interstitial lithium impurity in amorphous hydrogenated carbon (a-C:H, 36% H), charge 0, mean over cells' lowest sites / HSE06 on r²SCAN geometries (remark: not checked against measurements; the glass is a bond-switching model; charge or spin leaves the guest in some cells) / E$_{sol}$ (ref. free Li atom) -1.46 eV
scandium trialuminide (Pm$\bar{3}$m), sodium-for-scandium substitution, rich limits set by the pure elements or spontaneous vacancies, ignoring other compounds / r²SCAN (remark: not checked against measurements) / dissolution energy of Na from bulk Na (Al-rich) 0.63 eV / dissolution energy of Na from bulk Na (Sc-rich) 2.60 eV
molybdenum (Im$\bar{3}$m), Ar at a vacancy trap site, Ar next to 14 Mo, including the vacancy's formation, Ar taken from Ar gas / r²SCAN+rVV10 on rescaled r²SCAN geometries (remark: not checked against measurements) / solution energy E$_{sol}$ excluding zero-point energy 8.35 eV / E$_{sol}$ incl. r2SCAN ZPE 8.38 eV
dititanium nitride (P4$_{2}$/mnm), interstitial fluorine atom, most stable site, F next to 6 Ti and 2 N, F taken from HF with release of H2 / RPBE on rescaled r²SCAN geometries (remark: not checked against measurements) / solution energy E$_{sol}$ excluding zero-point energy 0.65 eV / E$_{sol}$ incl. r2SCAN ZPE 0.59 eV
amorphous Si$_{36}$O$_{75}$H$_{6}$ cell representing SiO$_{2}$ with one OH per six silicon atoms, one Kr atom, at one cell's lowest site, centred 3.53 Å from the nearest atom of the undisturbed glass, closest contact Kr to O 3.55 Å / PBE0-D3(BJ) on r²SCAN+rVV10 geometries (remark: not checked against measurements; the glass is a bond-switching model) / E$_{sol}$ (vs. free gas, < 0 if bound) -0.35 eV
single Mo impurity in OSG (SiCOH) with a CH3/Si ratio of 1, charge 0, mean over cells' lowest sites / HSE06 on r²SCAN geometries (remark: not checked against measurements; the glass is a bond-switching model) / E$_{sol}$ (ref. free Mo atom) -0.67 eV
TiSi2 (Fddd), Al on Si's site / optB86b-vdW on r²SCAN geometries (remark: not checked against measurements) / solution energy of Al relative to bulk Al and bulk Si 0.40 eV
amorphous SiOCN with 11% H (modelled as Si40O40N18C10H14), one Cl2 molecule, at one cell's lowest site, centred 3.14 Å from the nearest atom of the undisturbed glass, closest contact Cl to H 2.40 Å / rev-vdW-DF2 on r²SCAN+rVV10 geometries (remark: not checked against measurements; the glass is a bond-switching model; for the intact gas, which may also react with the glass) / E$_{sol}$ (vs. free gas, < 0 if bound) -0.79 eV
copper dialuminide (I4/mcm), lithium-for-copper substitution / RPBE on r²SCAN geometries (remark: not checked against measurements) / solution energy of Li relative to bulk Li and bulk Cu 0.58 eV
ZrN (Fm-3m), interstitial Na / RPBE on r²SCAN geometries (remark: not checked against measurements) / heat of solution of Na from bulk sodium 8.78 eV
SiCO glass without hydrogen (carbon content 9 at.%, represented by Si$_{42}$C$_{10}$O$_{64}$), one Xe atom, at one cell's lowest site, centred 3.56 Å from the nearest atom of the undisturbed glass, closest contact Xe to O 3.57 Å / r²SCAN+rVV10 (remark: not checked against measurements; the glass is a bond-switching model) / E$_{sol}$ (vs. free gas, < 0 if bound) -0.39 eV / ZPE correction to E$_{sol}$ 0.01 eV
amorphous GeS2, one Ar atom, at one cell's lowest site, centred 3.58 Å from the nearest atom of the undisturbed glass, closest contact Ar to S 3.61 Å / r²SCAN+rVV10 (remark: not checked against measurements; a learned potential made the glass) / E$_{sol}$ (vs. free gas, < 0 if bound) -0.24 eV / ZPE correction to E$_{sol}$ 0.01 eV
iridium (Fm$\bar{3}$m), F at a vacancy trap site, F next to 9 Ir, including the vacancy's formation, F taken from HF with release of H2 / r²SCAN+rVV10 on rescaled r²SCAN geometries (remark: not checked against measurements) / solution energy E$_{sol}$ excluding zero-point energy 4.57 eV / E$_{sol}$ incl. r2SCAN ZPE 4.50 eV
BPSG dielectric containing three boron and two phosphorus atoms per 14 silicon atoms (represented by Si$_{28}$B$_{6}$P$_{4}$O$_{75}$), one NO molecule, at one cell's lowest site, centred 3.02 Å from the nearest atom of the undisturbed glass, closest contact N to O 2.90 Å / rev-vdW-DF2 on r²SCAN+rVV10 geometries (remark: not checked against measurements; the glass is a bond-switching model; the search can miss sites where the gas takes an electron or reacts) / E$_{sol}$ (vs. free gas, < 0 if bound) -0.30 eV
an extra Ni atom in organosilicate glass (SiCOH) with two methyl groups to three Si, charge 0, mean over cells' lowest sites / HSE06 on r²SCAN geometries (remark: not checked against measurements; the glass is a bond-switching model) / E$_{sol}$ (ref. free Ni atom) -0.82 eV
V2N (P-31m), W on V's site / RPBE on r²SCAN geometries (remark: not checked against measurements) / solution energy of W relative to bulk W and bulk V 1.26 eV
single Ga impurity in OSG (SiCOH) with a CH3/Si ratio of 1, charge +1, Fermi level at mid-gap, mean over cells' lowest sites / HSE06 on r²SCAN geometries (remark: not checked against measurements; the glass is a bond-switching model) / E$_{sol}$ (ref. free Ga atom) -1.22 eV
interstitial Zn in amorphous Ta$_{2}$O$_{5}$, charge +2, Fermi level at mid-gap, mean over cells' lowest sites / PBEsol on r²SCAN geometries (remark: not checked against measurements; a learned potential made the glass) / formation energy with μ_Zn = E(bulk Zn) -1.47 eV / E$_{sol}$ (ref. free Zn atom) -3.05 eV
metallic rhodium (Fm$\bar{3}$m), interstitial chlorine atom, most stable site, Cl next to 6 Rh, Cl taken from HCl with release of H2 / PBEsol on rescaled r²SCAN geometries (remark: not checked against measurements; the small cell strains the interstitial, raising its energy) / solution energy E$_{sol}$ excluding zero-point energy 6.26 eV / E$_{sol}$ incl. r2SCAN ZPE 6.28 eV
Zr (P63/mmc), interstitial Cu / optB86b-vdW on r²SCAN geometries (remark: not checked against measurements) / heat of solution of Cu from bulk copper 1.53 eV
amorphous SiO$_{2}$ network, one Ne atom, at one cell's lowest site, centred 3.02 Å from the nearest atom of the undisturbed glass, closest contact Ne to O 3.04 Å / PBE0-D3(BJ) on r²SCAN+rVV10 geometries (remark: not checked against measurements; a learned potential made the glass) / E$_{sol}$ (vs. free gas, < 0 if bound) -0.09 eV
amorphous hydrogenated silicon carbonitride (a-SiCN:H) containing 21 at.% hydrogen (Si$_{46}$N$_{32}$C$_{26}$H$_{28}$ model), one H2 molecule, at one cell's lowest site, centred 2.15 Å from the nearest atom of the undisturbed glass, closest contact H to H 2.15 Å / r²SCAN+rVV10 (remark: not checked against measurements; the glass is a bond-switching model; for the intact gas, which may also react with the glass) / E$_{sol}$ (vs. free gas, < 0 if bound) -0.14 eV / ZPE correction to E$_{sol}$ 0.09 eV
Ti$_{2}$CN (I4$_{1}$/amd), H at a vacancy trap on the N sublattice, H next to 6 Ti, including the vacancy's formation, H taken from H2 gas, removed N referred to the pure element / r²SCAN (remark: not checked against measurements) / solution energy E$_{sol}$ excluding zero-point energy 2.43 eV / E$_{sol}$ (with ZPE) 2.45 eV
tantalum mononitride (P$\bar{6}$m2), interstitial hydrogen atom, most stable site, H next to 3 Ta and 6 N, H taken from H2 gas / PBEsol on rescaled r²SCAN geometries (remark: not checked against measurements) / solution energy E$_{sol}$ excluding zero-point energy 0.83 eV / E$_{sol}$ incl. r2SCAN ZPE 1.01 eV